Task: estimate the r2SCAN+rVV10 result for a 2D form of ZrSSe (P-3m1) (N = 2 layers).
Answer: E_vac − E_CBM 5.82 eV

Task: estimate the DFT-PBE result for a film, in (11-20) orientation, of ordered Mg0.5Zn0.5Se (approximately 8 Å thick).
Answer: E_vac − E_CBM 3.61 eV

Task: estimate the optB88-vdW result for a 2D form of rhombohedral WS2 (N = 4 layers) (remark: doubtful).
Answer: E_vac − E_CBM 4.12 eV

Task: estimate the SCAN result for the (11-20) surface plane of wurtzite HgSe (8.9 Å slab).
Answer: E_vac − E_CBM 4.65 eV

Task: estimate the DFT-PBEsol result for the (010) surface of Ga4PAs3 (Cm) (8.0 Å film).
Answer: E_vac − E_CBM 4.10 eV

Q: What does DFT (LDA) give for the (001) surface of GeSi2 (C2/m) (22.5 Å film, hydrogen-capped)?
A: The E_vac − E_CBM is 3.63 eV.

Task: estimate the DFT-PBEsol result for the (001) surface of TeO2 (P43212) (11.2 Å film).
Answer: E_vac − E_CBM 3.06 eV

Q: What does r2SCAN+D3(BJ) give for a 2D form of InTe?
A: The E_vac − E_CBM is 3.69 eV.